Calculated properties

Calculations on AgCaCdIn (space group #216) with r2SCAN+SOC yield a DOS near E_F (about ±0.2 eV) of 0.300 states/eV per atom and a mean magnitude of the group velocity on the Fermi surface of 9.229 10⁵ m/s.
Calculations on Lu3S2Te (space group #164) with HSE06 yield a DOS near E_F (about ±0.2 eV) of 0.439 states/eV per atom, a G_VRH of 39.21 GPa, a Young's modulus E in the Hill approximation of 102.7 GPa, a c11 of 142.3 GPa, a c12 of 56.98 GPa and a c13 of 70.57 GPa.
Calculations on GaHfIr2 (space group #139) (-2.4% biaxial strain in the (001) plane, other dimensions held) with LDA yield a DOS near E_F (about ±0.2 eV) of 0.246 states/eV per atom, a mean magnitude of the group velocity on the Fermi surface of 8.632 10⁵ m/s, an E_strained − E_unstrained of 32.84 meV/atom and an avg. in-plane stress (+ = tension) of -14.94 GPa.
With r2SCAN, we obtain for Ti3MnFe2 (space group P4/mmm) a DOS near E_F (about ±0.2 eV) of 0.398 states/eV per atom, a spin polarisation in the vicinity of the Fermi level of -55.45 % and a largest local spin magnetic moment μ_spin of 1.418 Bohr magnetons.
With PBEsol, we obtain for HfW3 (space group #123) (on the lattice of HfNb3) a DOS near E_F (about ±0.2 eV) of 0.945 states/eV per atom, a mean magnitude of the group velocity on the Fermi surface of 5.047 10⁵ m/s, a Drude plasma energy ħω_p averaged over directions of 6.700 eV, an intraband plasma energy for polarisation parallel to the basal plane of 6.771 eV, a c-axis unscreened plasma energy of 6.557 eV and a (ρλ)_avg over directions of 6.990 10⁻¹⁶ Ω m².
With PBEsol, we obtain for LiAs3 (space group C2/m) a DOS near E_F (about ±0.2 eV) of 0.352 states/eV per atom and a mean magnitude of the group velocity on the Fermi surface of 6.962 10⁵ m/s.
Calculations on AlPtSi (space group #129) with HSE06 yield a DOS near E_F (about ±0.2 eV) of 0.280 states/eV per atom.
Calculations on CaAgSn3 (space group I4mm) (on the lattice of BaAgSn3) with HSE06 yield a DOS near E_F (about ±0.2 eV) of 0.326 states/eV per atom.
With LDA, we obtain for AsMo (space group #129) a DOS near E_F (about ±0.2 eV) of 0.555 states/eV per atom, a mean magnitude of the group velocity on the Fermi surface of 5.171 10⁵ m/s, a Drude plasma energy ħω_p averaged over directions of 5.695 eV, an intraband plasma energy for polarisation parallel to the basal plane of 5.935 eV, a c-axis unscreened plasma energy of 5.183 eV and a (ρλ)_avg over directions of 9.385 10⁻¹⁶ Ω m².
Calculations on LaRhSi2 (space group #166) with HSE06 yield a DOS near E_F (about ±0.2 eV) of 0.322 states/eV per atom and a mean magnitude of the group velocity on the Fermi surface of 5.744 10⁵ m/s.
Calculations on VZn3 (space group #225) with r2SCAN yield a DOS near E_F (about ±0.2 eV) of 0.401 states/eV per atom, a mean magnitude of the group velocity on the Fermi surface of 4.641 10⁵ m/s and a spin polarisation in the vicinity of the Fermi level of 47.18 %.
With AM05, we obtain for TiVW6 (space group #123) (remark: doubtful: the average over energy may be far from the value at the Fermi level itself, and can even change the other way) a DOS near E_F (about ±0.2 eV) of 0.568 states/eV per atom.
With r2SCAN+rVV10, we obtain for CInZr3 (space group #221) a DOS near E_F (about ±0.2 eV) of 0.456 states/eV per atom.
Calculations on MoPd4 (space group #87) (+3% biaxial strain in the (001) plane, other dimensions held) with HSE06 yield a DOS near E_F (about ±0.2 eV) of 0.643 states/eV per atom, an E_strained − E_unstrained of 33.56 meV/atom and an avg. in-plane stress (+ = tension) of 11.16 GPa.
Calculations on Sr2PdCu (space group R3m) with r2SCAN+D3(BJ) yield a DOS near E_F (about ±0.2 eV) of 0.643 states/eV per atom and a mean magnitude of the group velocity on the Fermi surface of 4.924 10⁵ m/s.
With r2SCAN+SOC, we obtain for Ag3Si (space group #194) a DOS near E_F (about ±0.2 eV) of 0.269 states/eV per atom.